1. triclinic LiCrV(PO4)2F2 (#1): r²SCAN+U d_NN(P–O) 1.51 Å, d_NN(V–O) 1.77 Å, d_NN(V–F) 1.89 Å, d_NN(Li–F) 1.91 Å, d_NN(Cr–F) 1.92 Å
2. La3RuPd2 (Cmmm): r²SCAN d_NN(La–Ru) 2.98 Å, d_NN(La–Pd) 3.10 Å